trigonal Ni3 Pd1 Si2 in #164 (under an applied pressure of 3 GPa) was studied in PBE, where its (V − V_0)/V_0 equals -1.573 %.
Within PBEsol, delafossite ScCuO2 in #166 (under an applied pressure of 4.5 GPa) is found to have a (V − V_0)/V_0 of -2.971 %.
Within rVV10, trigonal C9 Si3 Sn4 in #156 (under an applied pressure of 2 GPa) is found to have a (V − V_0)/V_0 of -2.637 %.
CaCl2 in P42/mnm (at 6 GPa) was studied in r2SCAN, where its (V − V_0)/V_0 equals -11.75 %.
hexagonal K1 Li1 Te2 in #194 (under an applied pressure of 1.5 GPa) was studied in PBEsol, where its (V − V_0)/V_0 equals -6.978 %.
Within PBE, rhombohedral Fe1 Ge4 Mn3 in #146 (under an applied pressure of 2 GPa) is found to have a (V − V_0)/V_0 of -1.284 %.
Within LDA, Pb3ZrHf2O9 in P4/mmm (at 2.5 GPa) is found to have a (V − V_0)/V_0 of -1.276 %.
Within PBE+D3(BJ), tetragonal Li1 P5 Y1 Zn6 in #107 (under an applied pressure of 0.5 GPa) is found to have a (V − V_0)/V_0 of -1.048 %.
Within PBEsol, Fe2CoNi in P4/mmm (at 5 GPa) is found to have a (V − V_0)/V_0 of -2.208 %.
tetragonal In1 N2 Sc1 in #123 (under an applied pressure of 1.5 GPa) was studied in PBE, where its (V − V_0)/V_0 equals -0.826 %.
Within PBEsol, tetragonal Ga4 Pb1 Sn3 in #121 (under an applied pressure of 0.5 GPa) is found to have a (V − V_0)/V_0 of -0.925 %.
Within r2SCAN, hexagonal ReB2 in P63/mmc (at 2 GPa) is found to have a (V − V_0)/V_0 of -0.561 %.